| crystal | space group | functional | remark | speed of sound (shear waves, polycrystal) [km/s] | elastic Debye temperature θ_D [K] |
|---|---|---|---|---|---|
| K2AcLaTe4 | P2/m | DFT-PBEsol | - | 1.708 | 166.8 |
| Mn2FeGa | P4/mmm | DFT-HSE06 | doubtful: it relaxed to a cell whose proportions differ from the given one's by over 8% | 3.104 | 413.1 |